Computed values

| Formula | Symmetry | System | Functional | Remark | Isotropic component of the germanium-73 hyperfine tensor [MHz] | Uniaxial part (A∥ − A_iso)/2 of the Ge-73 hyperfine tensor [MHz] |
|---|---|---|---|---|---|---|
| zinc-blende SiGe | F-43m | vacancy of Si next to interstitial H, an ordered alloy, charge -2, spin 1/2, about Cs symmetry, nucleus: Ge with 4 Si at 2.41 to 2.43 Å, 4.17 Å from the atom with the most spin, mean of 2 alike | DD-PBE0 on HSE06 geometries | the isotropic part lacks core polarization | -9.24 | -1.65 |
| diamond-cubic Ge | Fd-3m, No. 227 | vacancy-O pair (Va_{Ge}–O_{i}), at the measured lattice, charge -1, spin 1/2, about Cs symmetry, nucleus: Ge with 3 Ge at 2.46 to 2.55 Å, 3.19 Å from the atom with the most spin | HSE06 hybrid DFT | probably depends on the cell's size; sensitive to the k-mesh; the isotropic part lacks core polarization | -249 | -6.42 |